Relaxed structures from a DFT study of Si on Al's site at the As core of the 30° Shockley partial in AlAs (F-43m)

They can include metastable forms and reference structures, such as a clean host or a free molecule. Learned potentials proposed many of the starting structures, and made any amorphous part.

The defect in the dipole's cell (Al287As288Si, charge +1), relaxed in r2SCAN:
576
Lattice="21.4726 -19.6914 0.9582 20.3661 19.6914 -0.876 0 0 16.0645" pbc="T T T"
As 12.515 9.415 -0.376
Al 14.852 10.23 -0.253
Al 28.772 10.236 -0.315
As 17.207 6.123 -0.201
As 24.189 6.134 -0.176
Al 19.541 6.945 -0.171
Al 26.503 6.947 -0.232
As 19.511 9.402 -0.186
As 26.468 9.405 -0.236
Al 21.835 10.221 -0.182
As 14.879 12.691 -0.228
Al 17.212 13.51 -0.153
Al 24.15 13.498 -0.178
Al 17.321 3.672 -0.128
Al 24.266 3.678 -0.119
As 21.836 12.68 -0.146
As 17.278 15.969 -0.064
As 24.175 15.958 -0.101
Si 15.209 0.407 0.038
Al 22.083 0.405 0.028
Al 19.611 16.806 -0.042
As 13.022 -0.437 0.12
Al 26.911 -2.861 0.223
Al 13.032 -2.947 0.279
As 29.342 -6.95 0.382
As 31.693 -3.599 0.37
Al 10.749 -6.309 0.462
Al 31.672 -6.082 0.473
As 10.786 -3.888 0.466
As 8.406 -7.009 0.591
Al 6.106 -2.901 0.709
Al 34.049 -2.82 0.826
As 6.173 -0.427 0.843
Al 3.926 0.445 0.954
As 41.285 -0.422 1.063
Al 38.982 0.41 1.128
As 34.214 -0.376 1.225
As 4.241 2.889 1.205
Al 6.595 3.693 1.271
As 6.653 6.152 1.372
Al 34.547 3.746 1.475
As 34.586 6.197 1.511
As 32.239 3.019 1.634
Al 8.996 6.943 1.555
Al 11.347 10.267 1.609
As 11.435 2.828 1.665
As 13.716 6.122 1.7
Al 29.957 7.005 1.656
As 29.938 9.453 1.675
As 9.622 -0.615 1.752
Al 13.752 3.667 1.816
Al 27.728 3.681 1.827
As 20.71 6.138 1.845
As 27.664 6.142 1.769
Al 16.043 6.955 1.795
Al 23.031 6.951 1.832
As 16.024 9.411 1.767
As 22.995 9.407 1.822
Al 18.353 10.229 1.821
Al 25.311 10.219 1.781
As 25.302 12.676 1.813
As 30.08 -0.431 1.918
As 18.47 2.873 1.906
As 25.422 2.859 1.894
Al 20.796 3.686 1.907
As 18.367 12.688 1.856
Al 20.69 13.51 1.872
Al 23.062 16.805 1.934
As 16.276 -0.38 2.045
As 23.254 -0.421 2.039
Al 18.623 0.431 2.03
Al 25.564 0.403 2.004
As 20.744 15.97 1.958
Al 11.791 0.43 2.078
As 18.762 -16.817 2.207
Al 21.075 -15.985 2.169
As 21.143 -13.524 2.246
As 21.082 -3.692 2.182
Al 16.425 -2.886 2.184
Al 23.402 -2.876 2.183
Al 16.527 -12.693 2.307
Al 23.465 -12.705 2.254
As 16.531 -10.235 2.332
As 23.49 -10.244 2.282
Al 18.844 -9.424 2.286
Al 25.817 -9.429 2.325
As 18.823 -6.962 2.27
As 25.811 -6.968 2.296
Al 21.141 -6.151 2.25
As 14.135 -3.709 2.313
As 28.098 -3.688 2.271
Al 30.423 -2.832 2.306
Al 32.214 0.666 2.301
Al 14.179 -6.178 2.351
Al 28.14 -6.146 2.366
Al 9.569 -3.018 2.398
As 30.496 -10.274 2.468
Al 11.894 -9.457 2.463
As 11.879 -7.004 2.495
As 32.842 -6.947 2.513
Al 7.242 -6.206 2.611
Al 35.186 -6.158 2.728
As 7.26 -3.752 2.666
Al 7.509 0.421 2.736
As 35.243 -3.698 2.815
Al 37.596 -2.885 2.91
As 2.852 -0.421 2.969
Al 0.557 0.421 3.03
As 37.822 -0.431 3.114
Al 35.519 0.372 3.214
As 7.821 2.83 3.264
As 35.667 2.855 3.444
Al 33.433 6.993 3.539
Al 10.181 3.603 3.612
As 10.182 6.081 3.59
As 12.517 9.41 3.637
Al 31.145 3.821 3.675
As 31.103 6.256 3.661
Al 12.514 6.936 3.692
Al 28.78 10.242 3.698
As 14.948 2.871 3.848
As 28.889 2.858 3.824
As 17.216 6.14 3.818
As 24.193 6.136 3.838
Al 19.545 6.955 3.848
Al 26.506 6.957 3.781
As 19.518 9.411 3.831
As 26.472 9.414 3.779
Al 14.85 10.235 3.764
Al 21.841 10.229 3.835
As 14.871 12.698 3.79
Al 24.166 13.51 3.837
As 21.95 2.859 3.924
Al 17.285 3.689 3.895
Al 24.262 3.678 3.895
As 21.849 12.69 3.868
Al 17.204 13.512 3.866
As 24.221 15.976 3.912
As 19.772 -0.416 4.043
As 26.687 -0.421 4.046
Al 22.085 0.405 4.029
Al 28.994 0.38 3.963
As 17.261 15.971 3.96
Al 19.591 16.805 3.977
Al 15.053 0.433 4.079
As 22.225 -16.809 4.17
Al 17.602 -15.996 4.229
Al 24.553 -15.98 4.179
As 17.598 -3.675 4.201
As 24.574 -3.695 4.214
Al 19.913 -2.872 4.175
Al 26.899 -2.868 4.247
As 12.739 -0.428 4.198
As 17.669 -13.529 4.3
As 24.627 -13.52 4.265
Al 19.982 -12.705 4.262
Al 26.958 -12.703 4.329
As 20 -10.242 4.292
As 26.995 -10.239 4.346
Al 22.321 -9.426 4.287
As 15.353 -6.974 4.342
As 22.305 -6.965 4.268
Al 24.631 -6.153 4.291
Al 17.657 -6.145 4.272
Al 12.951 -2.887 4.309
As 13.069 -10.254 4.44
Al 15.375 -9.432 4.351
As 29.345 -6.945 4.398
As 31.708 -3.589 4.381
Al 29.33 -9.419 4.451
Al 10.688 -6.154 4.489
Al 31.677 -6.077 4.487
As 10.644 -3.659 4.502
As 8.394 -6.994 4.607
Al 6.175 -2.896 4.72
Al 34.087 -2.851 4.829
As 6.444 -0.43 4.812
Al 4.098 0.416 4.94
Al 32.283 0.665 4.891
As 41.219 -0.422 5.091
Al 38.921 0.413 5.164
As 4.269 2.872 5.212
As 34.424 -0.443 5.259
Al 6.611 3.682 5.271
As 6.664 6.145 5.375
Al 34.57 3.752 5.476
As 34.594 6.201 5.529
Al 9.002 6.943 5.563
Al 11.348 10.268 5.622
As 11.394 2.794 5.706
As 32.281 2.997 5.654
As 13.696 6.126 5.732
Al 29.95 7.013 5.686
As 29.935 9.458 5.695
Al 13.732 3.667 5.824
Al 27.717 3.684 5.817
As 27.659 6.145 5.782
Al 23.031 6.948 5.847
Al 16.032 6.953 5.81
As 16.021 9.411 5.782
As 22.994 9.404 5.838
Al 18.352 10.229 5.836
Al 25.309 10.213 5.798
As 25.294 12.669 5.834
As 18.466 2.867 5.912
As 25.412 2.859 5.907
Al 20.786 3.683 5.922
As 20.712 6.136 5.86
As 18.369 12.687 5.868
Al 20.692 13.511 5.884
Al 23.066 16.81 5.935
As 16.321 -0.417 6.036
As 30.275 -0.365 5.961
Al 18.62 0.416 6.036
Al 25.523 0.402 6.033
As 20.749 15.971 5.963
As 23.219 -0.423 6.062
As 18.747 -16.815 6.224
Al 21.064 -15.983 6.186
As 21.069 -3.688 6.201
Al 16.432 -2.874 6.206
Al 23.389 -2.875 6.201
As 21.138 -13.521 6.264
Al 16.533 -12.689 6.323
Al 23.46 -12.696 6.271
As 23.491 -10.236 6.298
Al 18.843 -9.415 6.302
Al 25.82 -9.42 6.343
As 18.815 -6.953 6.286
As 25.819 -6.958 6.313
Al 14.181 -6.176 6.35
Al 21.134 -6.147 6.268
As 14.139 -3.715 6.286
As 28.122 -3.666 6.284
Al 30.453 -2.795 6.319
Al 11.645 0.399 6.282
As 16.532 -10.231 6.353
Al 11.893 -9.461 6.447
As 11.881 -7.011 6.442
Al 28.151 -6.13 6.382
As 30.498 -10.274 6.481
As 32.84 -6.946 6.529
Al 7.234 -6.219 6.639
Al 9.532 -3.012 6.634
As 7.23 -3.771 6.721
Al 35.182 -6.156 6.754
As 35.23 -3.696 6.857
Al 37.581 -2.878 6.937
As 2.875 -0.413 6.916
Al 0.574 0.422 6.999
Al 7.364 0.445 6.957
As 37.772 -0.419 7.173
As 9.535 -0.605 7.256
Al 35.47 0.433 7.303
As 7.778 2.863 7.302
As 35.666 2.892 7.472
Al 10.157 3.619 7.633
As 10.173 6.094 7.609
Al 33.427 7 7.553
Al 31.123 3.756 7.666
As 31.112 6.209 7.667
Al 12.505 6.952 7.712
As 12.515 9.423 7.657
Al 28.769 10.232 7.717
As 14.968 2.862 7.848
As 28.854 2.882 7.83
As 17.219 6.147 7.83
Al 26.501 6.944 7.8
As 19.516 9.412 7.847
As 26.465 9.401 7.797
Al 14.852 10.234 7.78
As 14.88 12.695 7.805
Al 29.025 0.432 7.913
As 21.946 2.857 7.941
Al 17.288 3.696 7.898
Al 24.26 3.676 7.913
As 24.187 6.132 7.857
Al 19.546 6.957 7.861
Al 21.837 10.226 7.85
As 21.836 12.684 7.886
Al 17.213 13.512 7.879
Al 24.149 13.499 7.854
As 24.171 15.958 7.931
As 26.719 -0.412 8.032
As 17.279 15.971 7.968
Al 19.611 16.807 7.99
As 19.75 -0.413 8.079
Al 15.233 0.422 8.068
Al 22.064 0.402 8.06
As 22.23 -16.809 8.177
Al 24.559 -15.981 8.182
As 17.584 -3.683 8.229
As 24.579 -3.688 8.226
Al 19.897 -2.868 8.196
As 12.993 -0.461 8.156
Al 17.609 -15.988 8.254
As 17.672 -13.523 8.318
As 24.63 -13.521 8.272
Al 19.983 -12.699 8.28
Al 26.964 -12.713 8.338
As 20.001 -10.235 8.307
Al 22.322 -9.421 8.304
As 22.307 -6.96 8.282
Al 17.646 -6.146 8.295
Al 24.633 -6.146 8.305
Al 13.008 -2.926 8.31
Al 26.906 -2.861 8.255
As 26.997 -10.247 8.359
Al 15.362 -9.428 8.368
As 15.336 -6.967 8.36
As 29.342 -6.95 8.414
As 31.694 -3.6 8.402
As 13.048 -10.234 8.456
Al 29.33 -9.424 8.466
Al 10.741 -6.313 8.495
Al 31.673 -6.084 8.506
As 10.776 -3.899 8.5
As 8.4 -7.016 8.623
Al 6.1 -2.899 8.741
Al 34.049 -2.82 8.859
As 6.15 -0.426 8.88
Al 3.91 0.447 8.988
As 41.285 -0.421 9.096
Al 38.983 0.41 9.161
As 4.236 2.89 9.237
As 34.214 -0.377 9.257
Al 6.591 3.693 9.301
As 6.653 6.152 9.404
Al 34.547 3.746 9.507
As 34.586 6.198 9.543
Al 8.996 6.944 9.584
Al 11.348 10.266 9.645
As 11.438 2.824 9.692
As 32.239 3.019 9.666
As 13.708 6.144 9.742
Al 29.956 7.003 9.688
As 29.938 9.451 9.707
As 9.593 -0.614 9.786
Al 13.756 3.69 9.81
As 27.663 6.141 9.802
Al 16.041 6.962 9.823
As 16.024 9.418 9.8
Al 25.309 10.217 9.813
As 25.299 12.674 9.845
As 30.079 -0.431 9.949
As 18.459 2.866 9.925
As 25.419 2.858 9.926
Al 20.78 3.682 9.936
Al 27.726 3.679 9.859
As 20.709 6.136 9.876
Al 23.029 6.949 9.865
As 22.994 9.406 9.854
Al 18.354 10.233 9.853
As 18.367 12.691 9.889
Al 20.69 13.511 9.905
Al 25.556 0.402 10.037
As 20.743 15.971 9.991
Al 23.061 16.805 9.967
As 16.301 -0.412 10.148
As 23.242 -0.42 10.074
Al 11.776 0.41 10.074
Al 18.605 0.416 10.088
As 18.762 -16.817 10.239
Al 21.075 -15.984 10.2
As 21.073 -3.686 10.213
Al 16.43 -2.871 10.24
Al 23.394 -2.874 10.216
As 21.143 -13.523 10.277
Al 16.527 -12.692 10.339
Al 23.465 -12.704 10.286
As 23.49 -10.243 10.313
Al 18.841 -9.415 10.319
As 18.816 -6.952 10.304
As 25.81 -6.968 10.327
Al 21.136 -6.146 10.283
As 14.136 -3.709 10.336
As 28.097 -3.688 10.302
Al 30.422 -2.832 10.338
Al 32.214 0.666 10.332
As 16.531 -10.234 10.363
Al 25.817 -9.428 10.356
Al 14.177 -6.172 10.38
Al 28.14 -6.146 10.398
Al 9.559 -3.017 10.423
As 30.496 -10.273 10.501
Al 11.893 -9.458 10.495
As 11.878 -7.007 10.525
As 32.842 -6.948 10.547
Al 7.239 -6.208 10.642
As 7.253 -3.755 10.698
Al 35.186 -6.158 10.761
As 35.243 -3.698 10.848
Al 7.497 0.418 10.765
Al 37.597 -2.885 10.943
As 2.848 -0.421 11.007
As 37.823 -0.431 11.147
Al 0.554 0.421 11.065
Al 35.52 0.372 11.247
As 7.814 2.828 11.294
As 35.667 2.855 11.476
Al 10.174 3.604 11.622
As 10.18 6.081 11.623
Al 33.433 6.992 11.571
Al 31.146 3.821 11.707
As 31.103 6.255 11.693
Al 12.512 6.934 11.732
As 12.516 9.409 11.679
Al 28.779 10.241 11.729
As 17.214 6.138 11.845
Al 26.505 6.956 11.813
As 26.471 9.414 11.811
Al 14.849 10.234 11.798
As 14.871 12.698 11.824
As 14.947 2.865 11.86
As 28.889 2.857 11.856
Al 17.282 3.686 11.91
Al 24.26 3.678 11.926
As 24.192 6.135 11.871
Al 19.544 6.954 11.877
As 19.517 9.41 11.862
Al 21.84 10.228 11.866
As 21.849 12.689 11.901
Al 17.204 13.511 11.899
Al 24.166 13.509 11.87
As 24.222 15.975 11.945
Al 28.993 0.379 11.994
As 21.948 2.859 11.952
As 17.261 15.971 11.994
Al 19.592 16.805 12.011
As 19.771 -0.417 12.099
As 26.687 -0.422 12.076
Al 15.054 0.428 12.104
Al 22.084 0.405 12.073
As 22.224 -16.808 12.203
Al 24.551 -15.979 12.212
As 24.574 -3.696 12.244
Al 19.914 -2.872 12.216
As 12.738 -0.433 12.213
Al 17.602 -15.996 12.262
As 17.669 -13.529 12.331
As 24.626 -13.52 12.297
Al 19.982 -12.705 12.293
As 20 -10.241 12.321
Al 22.321 -9.426 12.318
As 22.305 -6.965 12.297
Al 24.631 -6.153 12.322
Al 17.656 -6.144 12.316
As 17.598 -3.674 12.254
Al 12.95 -2.891 12.322
Al 26.899 -2.869 12.278
Al 26.957 -12.703 12.36
As 26.995 -10.239 12.378
Al 15.375 -9.433 12.383
As 15.352 -6.974 12.372
As 29.345 -6.945 12.43
As 31.708 -3.589 12.413
As 13.069 -10.255 12.472
Al 29.33 -9.42 12.483
Al 10.687 -6.156 12.516
Al 31.677 -6.077 12.52
As 10.643 -3.661 12.526
As 8.393 -6.995 12.638
Al 6.176 -2.897 12.752
As 6.447 -0.431 12.849
Al 34.087 -2.851 12.861
Al 32.284 0.665 12.922
Al 4.1 0.415 12.976
As 41.219 -0.423 13.127
Al 38.921 0.413 13.198
As 4.269 2.872 13.245
As 34.424 -0.443 13.291
Al 6.611 3.683 13.3
As 6.662 6.145 13.408
Al 34.57 3.751 13.508
As 34.594 6.201 13.561
Al 8.999 6.943 13.594
As 11.384 2.8 13.732
As 32.282 2.997 13.686
Al 29.951 7.013 13.718
As 29.936 9.459 13.727
Al 11.347 10.268 13.657
Al 13.726 3.634 13.826
Al 27.718 3.684 13.848
As 13.703 6.1 13.776
As 27.659 6.146 13.814
Al 16.034 6.943 13.839
As 16.02 9.402 13.815
Al 25.309 10.214 13.83
As 18.469 2.868 13.935
As 25.413 2.859 13.938
As 20.71 6.135 13.891
Al 23.031 6.948 13.879
As 22.994 9.404 13.87
Al 18.35 10.224 13.868
As 18.368 12.683 13.901
As 25.297 12.67 13.867
Al 20.691 13.509 13.916
As 30.276 -0.365 13.992
Al 20.794 3.683 13.951
As 20.749 15.97 13.996
Al 23.067 16.809 13.968
As 16.29 -0.401 14.144
As 23.231 -0.425 14.096
Al 18.633 0.427 14.094
Al 25.531 0.402 14.065
Al 21.064 -15.984 14.219
As 21.078 -3.694 14.233
Al 23.397 -2.878 14.234
As 18.747 -16.816 14.257
As 21.139 -13.522 14.295
Al 23.46 -12.697 14.304
As 23.491 -10.237 14.329
Al 18.845 -9.422 14.335
As 18.82 -6.961 14.32
As 25.82 -6.959 14.344
Al 21.139 -6.153 14.302
As 14.134 -3.72 14.309
As 28.123 -3.667 14.315
Al 16.427 -2.899 14.264
Al 11.658 0.413 14.276
Al 16.533 -12.69 14.355
As 16.532 -10.232 14.385
Al 25.82 -9.421 14.375
Al 14.182 -6.185 14.38
Al 28.151 -6.13 14.413
Al 30.454 -2.795 14.35
As 30.497 -10.275 14.514
Al 11.893 -9.462 14.479
As 11.88 -7.011 14.472
As 32.839 -6.946 14.563
Al 7.237 -6.218 14.671
Al 9.541 -3.014 14.658
Al 35.181 -6.157 14.787
As 7.237 -3.768 14.753
As 35.229 -3.696 14.89
Al 37.581 -2.878 14.97
As 2.88 -0.414 14.952
Al 0.578 0.421 15.034
Al 7.388 0.444 14.985
As 37.771 -0.42 15.206
As 9.572 -0.606 15.289
Al 35.469 0.433 15.335
As 7.782 2.864 15.332
As 35.666 2.892 15.505
As 10.172 6.095 15.642
Al 33.427 6.999 15.586
Al 10.155 3.623 15.665
Al 31.124 3.757 15.698
As 31.112 6.209 15.699
Al 12.505 6.944 15.745
Al 29.03 0.433 15.945
As 14.984 2.791 15.902
As 28.855 2.883 15.862
As 21.95 2.859 15.972
As 19.769 -0.42 16.11
As 26.726 -0.412 16.064
As 22.232 -16.81 16.21
Al 24.561 -15.982 16.215
Al 19.914 -2.878 16.23
Al 17.609 -15.989 16.286
As 24.629 -13.522 16.304
Al 19.984 -12.703 16.313
As 20.004 -10.24 16.339
Al 22.324 -9.425 16.336
As 22.312 -6.965 16.315
Al 17.652 -6.164 16.329
Al 24.637 -6.149 16.337
As 17.599 -3.697 16.264
As 24.585 -3.69 16.259
As 17.672 -13.525 16.351
Al 26.962 -12.714 16.371
As 26.996 -10.247 16.392
Al 15.363 -9.431 16.401
As 15.336 -6.969 16.393
As 13.048 -10.234 16.489
Al 29.329 -9.425 16.498
